Simulation summary

Cd2Ga2O5 (R3m) by HSE06 with spin-orbit coupling where it matters, at 300 K → density of states effective mass for electrons mde with the HSE06 hybrid functional 0.22 m₀
ilmenite-type manganese metastannate (R-3) by r2SCAN meta-GGA → maximum atomic magnetic moment μ_max 4.16 Bohr magnetons, magnetization 0.00 T, energy gain of the FM state over the most stable alternative spin configuration -20 meV per magnetic atom
Ag2MgSiTe4 (I-4) by HSE06 hybrid DFT → calculated smallest direct gap 1.78 eV
ZrCuSiAs-type AsLaOZn (P4/nmm), (102) surface by r²SCAN+rVV10 → ionization potential (IP) 3.8 eV